Simulation summary

According to r²SCAN, C on Si's site next to F on C's site in 4H-SiC [P63mc] (on the hexagonal site of Si and the quasi-cubic site of C, net spin 1 μB at charge 0 and 0 μB at charge -1) (remark: such energies were too low in their lab check) has an optical ionization energy (vertical) for electron detrapping from charge -1 of 0.71 eV and a vertical transition energy for radiative hole capture, initial charge state -1 of 1.90 eV.

According to r²SCAN, O on the N site (ON) in sinoite (Si2N2O) (spin magnetic moments of 1 and 0 μB in charge states -2 and -3, respectively) (remark: one charge is never the lowest (negative U); such energies were too low in their lab check) has an optical ionization energy (vertical) for electron detrapping from charge -3 of 2.01 eV and a vertical transition energy for radiative hole capture, initial charge state -3 of 3.61 eV.

At the HISS level, Mn on Ti's site in rutile TiO2 [P42/mnm] (net spin 4 μB at charge -1 and 5 μB at charge -2) (remark: depends on the cell's size; such values missed their lab check) shows an optical ionization energy (vertical) for electron detrapping from charge -2 of 2.88 eV.

At the DD-r2SCAN level, C on As's site next to a vacancy of As in zinc-blende GaAs [F-43m] (net spin 0 μB at charge 0 and 1 μB at charge -1, in a metastable form at charge 0) (remark: one charge is never the lowest (negative U); such values missed their lab check) shows an optical ionization energy (vertical) for electron detrapping from charge -1 of 0.66 eV and a vertical transition energy for radiative hole capture, initial charge state -1 of 0.69 eV.

At the HISS level, a N dopant on an O site (NO) in bixbyite In2O3 [Ia-3] (spin magnetic moments of 1 and 0 μB in charge states +2 and +1, respectively) (remark: one charge is never the lowest (negative U); such values missed their lab check) shows an optical ionization energy (vertical) for electron detrapping from charge +1 of 2.82 eV.

At the HISS level, a C dopant on a La site (CLa) in A-La2O3 (spin-polarized, total moment 3 μB at charge state +4 and 2 μB at charge state +3, not the lowest-energy structure but a metastable one at charge state +3) (remark: it has rearranged away from the named sites; the same atoms are lower as another defect; the spin is unsure; the host also self-traps holes; such values missed their lab check) shows a vertical absorption energy for exciting a valence band electron to the defect at charge +4 of 2.15 eV.

According to DD-r2SCAN, a Se dopant on a N site (SeN) in AlN (spin magnetic moments of 0 and 1 μB in charge states +1 and 0, respectively) (remark: such values missed their lab check) has an optical ionization energy (vertical) for electron detrapping from charge 0 of 2.41 eV and a vertical transition energy for radiative hole capture, initial charge state 0 of 4.23 eV.

According to HSE, a Mg–Ti defect pair (MgHf–TiHf) in monoclinic HfO2 [P21/c] (spin-polarized, total moment 0 μB at charge state 0 and 1 μB at charge state -1, not the lowest-energy structure but a metastable one at charge state 0) (remark: may be a broken-symmetry spin state; one charge is never the lowest (negative U); the host also self-traps holes; such energies were too low in their lab check) has a vertical absorption energy for exciting a valence band electron to the defect at charge 0 of 1.64 eV.

At the HISS level, a S–vacancy defect pair (SO–VGa) in monoclinic Ga2O3 (Ga site with 4 O neighbours at a mean 1.84 Å and O site with 3 Ga neighbours at a mean 1.87 Å, magnetic moment 0 μ_B at q = +3 and 1 μ_B at q = +2) (remark: it has rearranged away from the named sites; the same atoms are lower as another defect; one charge is never the lowest (negative U); such values missed their lab check) shows an optical ionization energy (vertical) for electron detrapping from charge +2 of 3.01 eV.

According to r²SCAN, a Hg dopant on a Ge site (HgGe) in rutile GeO2 [P42/mnm] (spin magnetic moments of 1 and 0 μB in charge states -1 and -2, respectively) (remark: such energies were too low in their lab check) has an optical ionization energy (vertical) for electron detrapping from charge -2 of 1.54 eV and a vertical transition energy for radiative hole capture, initial charge state -2 of 0.96 eV.

According to HSE, substitutional technetium on the zinc site in wurtzite zinc oxide [No. 186] (net spin 3 μB at charge +2 and 4 μB at charge +1, in a metastable form at charge +2) (remark: such energies were too low in their lab check) has an optical ionization energy (vertical) for electron detrapping from charge +1 of 1.78 eV and a vertical transition energy for radiative hole capture, initial charge state +1 of 0.76 eV.

According to HISS, F on O's site in alpha-Al2O3 [R-3c] (net spin 1 μB at charge 0 and 0 μB at charge -1) (remark: one charge is never the lowest (negative U); it has rearranged away from the named sites; such values missed their lab check) has an optical ionization energy (vertical) for electron detrapping from charge -1 of 4.50 eV and a vertical transition energy for radiative hole capture, initial charge state -1 of 4.95 eV.

According to HISS, an O-site vacancy (VO) in ZrSiO4 [I41/amd] (spin magnetic moments of 0 and 1 μB in charge states 0 and -1, respectively) (remark: such values missed their lab check) has an optical ionization energy (vertical) for electron detrapping from charge -1 of 1.82 eV, a vertical transition energy for radiative hole capture, initial charge state -1 of 5.60 eV and a vertical absorption energy for exciting a valence band electron to the defect at charge 0 of 7.40 eV.

According to DD-r2SCAN, S on O's site next to Zr on Si's site in α-quartz SiO2 [P3221] (net spin 1 μB at charge -1 and 0 μB at charge -2) (remark: it has rearranged away from the named sites; a lower electronic state was found; such values missed their lab check) has an optical ionization energy (vertical) for electron detrapping from charge -2 of 3.97 eV and a vertical transition energy for radiative hole capture, initial charge state -2 of 6.61 eV.

At the HSE level, C on O's site in monoclinic ZrO2 [P21/c] (on the O site with 3 Zr neighbours at a mean 2.09 Å, net spin 1 μB at charge +5 and 0 μB at charge +4, in a metastable form at charge +5) (remark: it has rearranged away from the named sites; one charge is never the lowest (negative U); the host also self-traps holes; such energies were too low in their lab check) shows a vertical absorption energy for exciting a valence band electron to the defect at charge +5 of 3.18 eV.

At the r²SCAN level, a F-site vacancy (VF) in alpha-CaF2 (spin magnetic moments of 0 and 1 μB in charge states +1 and 0, respectively) (remark: such energies were too low in their lab check) shows an optical ionization energy (vertical) for electron detrapping from charge 0 of 3.45 eV and a vertical transition energy for radiative hole capture, initial charge state 0 of 4.58 eV.

According to HISS, S on N's site next to Sn on Ga's site in wurtzite GaN [P63mc] (net spin 0 μB at charge +2 and 1 μB at charge +1, in a metastable form at charge +2) (remark: the pair isn't bound at some charges; such values missed their lab check) has an optical ionization energy (vertical) for electron detrapping from charge +1 of 1.58 eV and a vertical transition energy for radiative hole capture, initial charge state +1 of 2.48 eV.